First-principles data

Within LAK on r2SCAN geometries, an O atom (bonded to 1 In and 3 Zn; 2.68 Å from the defect) at an O vacancy holding one H (charge +1; as H on metal; the missing O was bonded to 1 Ga and 3 Zn; nearest metals Ga at 1.7 Å, Zn at 2.1 Å, Zn at 2.1 Å, Zn at 2.3 Å and Ga at 3.0 Å) in amorphous mixed oxide of indium, gallium and zinc in the atomic proportions 1:3:2 (remark: such values missed their lab check; a learned potential made the glass; the sign means little, as η is near 1) is found to have a ¹⁷O quadrupole coupling constant (C_Q) of -2.22 MHz.
Within RPBE on rescaled r2SCAN geometries, a free-standing (111) slab, 0.44 nm thick, of rhodium (Rh) (Fm-3m, #225) (2 atomic layers) (remark: the relaxation wasn't fully converged) is found to have a DOS at EF of 1.88 states/(eV atom).
an isolated neutral Na–Cu atom pair (lowest electronic state found, relative to the separate atoms) was studied in scalar-relativistic Hartree-Fock (remark: not checked against measurements), where its V(r = 0.45 Å) equals 855.3 eV, its V(r = 0.5 Å) equals 627.6 eV, its V(r = 0.6 Å) equals 358.7 eV, its V(r = 0.7 Å) equals 218.1 eV, its V(r = 0.8 Å) equals 135.9 eV and its V(r = 0.9 Å) equals 83.12 eV.
Hafnium diffusion via vacancies in titanium trialuminide (TiAl3) (I4/mmm, #139) (on Al's site, paired with a vacancy of Al, rich limits set by the pure elements or spontaneous vacancies, ignoring other compounds) was studied in PBEsol on r2SCAN geometries (remark: the same calculation in r2SCAN missed its lab check; an upper bound; diffusion in real samples may be far faster), where its Q with thermal equilibrium vacancies (Ti-rich limit) equals 2.98 eV and its Q with thermal equilibrium vacancies (Al-rich limit) equals 3.52 eV.
An In atom (bonded to 6 O; 3.82 Å from the defect) at interstitial H (charge -1; as a hydroxyl; nearest metals In at 2.4 Å, In at 2.5 Å, In at 2.6 Å, In at 2.8 Å and In at 3.1 Å) in In2O3 (amorphous) was studied in LAK on r2SCAN geometries (remark: such values missed their lab check, which had only other elements; a learned potential made the glass; the structure isn't a minimum in HSE06; metals trap two of the electrons, and in HSE06 such forms are almost never as stable as charge +1; includes a lasting rearrangement of the glass), where its ¹¹⁵In nuclear quadrupole coupling constant (C_Q) equals 173 MHz.
Within rev-vdW-DF2//r2SCAN+rVV10, the etch step *ZnCl + HCl(g) → *ZnCl-Cl + H (on 1 O) (HCl splitting its H-Cl bond; once the site has reacted with 1 HCl) on amorphous InGaZnO4 (bare surface) (at a site with one Zn that starts bonded to O at 1.96, O at 1.97, O at 2.05 and Cl at 2.30 Å, 1.16 nm² cell) (remark: not checked against measurements; a barrierless path may exist; one patch of a glass that a learned potential made; the reference surface relaxed to a lower form) is found to have an activation energy Ea with respect to the adsorbed reactant state of 0.20 eV, a barrier height relative to the separated reactants of -0.27 eV and a back-reaction barrier of 0.51 eV.
Within rev-vdW-DF2, Ru(acac)3 adsorbed on Ru(0001) (acac: acetylacetonate) (remark: this method missed its lab check on binding energies; an adsorbed state has a lower form, perhaps behind a barrier) is found to have a harmonic free energy of adsorption at 10 Pa and 200 °C of -1.39 eV, a harmonic free energy of adsorption at 10 Pa and 300 °C of -1.00 eV and a harmonic free energy of adsorption at 10 Pa and 400 °C of -0.61 eV.
A (111) slab of dinickel silicide (Ni2Si) (Pnma, #62) (outer planes as cut: Ni/Ni/Ni/Ni at depths of 0.0/0.2/0.3/0.5 Å, axes: 5.0 × 3.7 × 7.0 Å) was studied in r2SCAN+rVV10//rev-vdW-DF2 (remark: not checked against measurements), where its surface energy σ (at mid-range chemical potentials) equals 2.9 J m-2.